## CaBe(CO3)2 (P-4, no. 81)
r2SCAN results
net magnetic moment: 0.00 μB per atom

## La2NI2 (R-3m)
r²SCAN+rVV10 results
remark: the magnetic order is undecided
net magnetic moment: 0.04 μB per atom

## Sc5O2N3 (Immm, no. 71)
r2SCAN results
net magnetic moment: 0.00 μB per atom

## TlLa8Ga3N12 (P-1, no. 2)
r²SCAN+rVV10 results
net magnetic moment: 0.00 μB per atom

## Ni3GeSb (Pnma)
r2SCAN results
net magnetic moment: 0.00 μB per atom

## Li2Ni2(SO4)3 (Cc, no. 9)
r²SCAN+U results
net magnetic moment: 0.00 μB per atom

## As6O4Se5 (Pmn2_1, no. 31)
r²SCAN+rVV10 results
net magnetic moment: 0.00 μB per atom

## Sc4Mg3CdSb4Te4 (P4/mmm)
r²SCAN+rVV10 results
net magnetic moment: 0.00 μB per atom